| crystal | space group | functional | result |
|---|---|---|---|
| LiAcSi | P6_3/mmc, no. 194 | DFT-r2SCAN | nearest-neighbour Li–Si distance 2.67 Å; nearest-neighbour Li–Ac distance 3.39 Å |
| stillwellite-type BaBPO5 | - | DFT-r2SCAN | nearest-neighbour B–O distance 1.44 Å; nearest-neighbour P–O distance 1.50 Å; nearest-neighbour Ba–O distance 2.68 Å |
| Li14MgSi4 | I-42d, no. 122 | DFT-r2SCAN | nearest-neighbour Li–Si distance 2.61 Å; closest Li–Li contact distance 2.64 Å; nearest-neighbour Li–Mg distance 2.84 Å |
| Ti2VZnN | P4/mmm, no. 123 | DFT-r2SCAN | nearest-neighbour V–N distance 1.95 Å; nearest-neighbour Ti–N distance 2.06 Å; nearest-neighbour Ti–Zn distance 2.84 Å |
| LaIrF7 | P2_1/c, no. 14 | DFT-r2SCAN | nearest-neighbour Ir–F distance 1.92 Å; nearest-neighbour La–F distance 2.31 Å |
| C14H8N6O4Pb | P2_12_12, no. 18 | r²SCAN+rVV10 | nearest-neighbour N–H distance 1.03 Å; nearest-neighbour C–H distance 1.08 Å; nearest-neighbour C–O distance 1.25 Å; nearest-neighbour C–N distance 1.31 Å; closest C–C contact distance 1.38 Å; nearest-neighbour Pb–O distance 2.51 Å |
| Ba6Ga2Bi | Immm, no. 71 | DFT-r2SCAN | closest Ga–Ga contact distance 2.60 Å; nearest-neighbour Ba–Ga distance 3.33 Å; nearest-neighbour Ba–Bi distance 3.61 Å |
| Mg2Rh5GeP2 | P4/mbm, no. 127 | DFT-r2SCAN | nearest-neighbour Rh–P distance 2.32 Å; nearest-neighbour Mg–P distance 2.61 Å; nearest-neighbour Rh–Ge distance 2.64 Å |
| MgInGa4 | Immm | DFT-r2SCAN | closest Ga–Ga contact distance 2.57 Å; nearest-neighbour Mg–Ga distance 2.89 Å; nearest-neighbour In–Ga distance 2.94 Å |
| C18H10CrN2O6 | P-1 | r²SCAN+rVV10 | nearest-neighbour H–C distance 1.08 Å; nearest-neighbour C–O distance 1.15 Å; closest C–C contact distance 1.35 Å; nearest-neighbour N–C distance 1.37 Å; nearest-neighbour Cr–C distance 1.85 Å |
| C12H24Ba2Cl2N4NiO18 | P-1 | r²SCAN+U+rVV10 | nearest-neighbour Ba–O distance 2.72 Å |
| ErCuS2 | Pnma, no. 62 | DFT-r2SCAN | nearest-neighbour Cu–S distance 2.29 Å; nearest-neighbour Er–S distance 2.63 Å |
| CsRb2PuBr5 | Immm, no. 71 | r²SCAN+rVV10 | nearest-neighbour Pu–Br distance 2.85 Å; nearest-neighbour Rb–Br distance 3.36 Å; nearest-neighbour Cs–Br distance 3.99 Å |
| Pd3Cu2Al | Cmmm, no. 65 | DFT-r2SCAN | nearest-neighbour Pd–Al distance 2.54 Å; nearest-neighbour Pd–Cu distance 2.58 Å |
| La2NiTiO6 | R-3, no. 148 | r²SCAN+U | nearest-neighbour Ti–O distance 1.95 Å; nearest-neighbour Ni–O distance 2.05 Å; nearest-neighbour La–O distance 2.40 Å |
| Rb3ScCl6 | Fm-3m | r²SCAN+rVV10 | nearest-neighbour Sc–Cl distance 2.47 Å; nearest-neighbour Rb–Cl distance 3.01 Å |